Calculations on O in place of one Ta atom 1.2 Å below the Si-terminated TaSi2(10-12) surface (O relaxes off the site) with rev-vdW-DF2 (remark: metastable, as the impurity lies lower away from the site) yield a height of O relative to the top atomic plane of the clean surface of 0.45 Å, an off-site relaxation distance of oxygen of 2.10 Å, a nearest-neighbor O–Si distance of 1.69 Å, a Bader charge on O of -1.55 e and a max. host atom displacement of 0.64 Å.